Calculations on ordered Cd0.5Hg0.5S (P3m1) (+1.5% (0001) biaxial strain, out-of-plane dimension fixed) with DFT-LDA yield a strain energy of 4.937 meV atom⁻¹ and a mean in-plane stress σ_∥ (positive = tensile) of 2.078 GPa. With MACE-MPA-0 (machine-learned potential), we obtain for tetragonal HfO2 (ε_biax = -2% in the (110) plane) a strain energy of 12.08 meV atom⁻¹ and a mean in-plane stress σ_∥ (positive = tensile) of -9.140 GPa. With MACE-MPA-0 (machine-learned potential), we obtain for ordered Li4Sr0.5Ca0.5B2O6 (P2/m) (strained +3% in shear between [001] and [010]) a strain energy of 0.909 meV atom⁻¹ and a τ of 0.907 GPa. With SevenNet-l3i5 (machine-learned potential), we obtain for MnP-type NiSi (Pnma) (+2.4% (001) biaxial strain, out-of-plane dimension fixed) a strain energy of 16.67 meV atom⁻¹ and a mean in-plane stress σ_∥ (positive = tensile) of 8.509 GPa. Calculations on ordered NiHf0.5Ti0.5O3 (R3) (ε_biax = +0.8% in the (0001) plane) with PET-OMat-S (machine-learned potential) yield a strain energy of 1.572 meV atom⁻¹ and a mean in-plane stress σ_∥ (positive = tensile) of 2.936 GPa. Calculations on magnesium copper selenide (MgCuSe2) (P3m1) (strained +4.5% in shear between [11-20] and [0001]) with r2SCAN meta-GGA (remark: doubtful: it includes the strain energy of another functional's geometry) yield a strain energy of 1.343 meV atom⁻¹. Calculations on ordered Cd0.5Zn0.5S0.5Se0.5 (P3m1) (ε_biax = -0.75% in the (0001) plane) with Stillinger-Weber (force field) yield a strain energy of 1.108 meV atom⁻¹ and a mean in-plane stress σ_∥ (positive = tensile) of -1.014 GPa. Calculations on ordered WS0.75Se1.25 (P3m1) (ε_biax = -3% in the (0001) plane) with GFN1-xTB (tight binding) yield a strain energy of 23.26 meV atom⁻¹ and a mean in-plane stress σ_∥ (positive = tensile) of -7.298 GPa.